Computed values

Crystal, Space group, Functional, Remark, "E_mix (ref. Cs2KCrF6 and Rb2KCrF6, both Fm-3m) [meV atom⁻¹]"
CsRbKCrF6, F-43m, PBEsol+U, doubtful: the cell and its end members may not have kept one structure, 1.226